* zinc-blende GaAs [F-43m], Ta on Ga's site, charge +1, spin 1/2, about D2d symmetry, nucleus: As with 4 Ga at 2.44 to 2.46 Å, 6.2 Å from the atom with the most spin, mean of 8 alike: DD-PBE0 on HSE06 geometries (remark: the isotropic part lacks core polarization) isotropic part of the ⁷⁵As hyperfine interaction 7.13 MHz, axial hyperfine interaction parameter b for ⁷⁵As (where A∥ = a + 2b) 0.84 MHz